DFT results

Task: estimate the LAK on r2SCAN geometries result for a Zn atom (bonded to 5 O; 3.56 Å from the defect) at interstitial H (charge -1; as a hydroxyl; nearest metals Zn at 2.5 Å, Zn at 2.5 Å, Ga at 2.7 Å, In at 2.9 Å and Ga at 3.0 Å) in amorphous InGaZnO4 (remark: such values missed their lab check; a learned potential made the glass; it may ionize in a larger cell; metals trap two of the electrons, and in HSE06 such forms are almost never as stable as charge +1).
Answer: ⁶⁷Zn quadrupolar coupling constant C_Q -13.2 MHz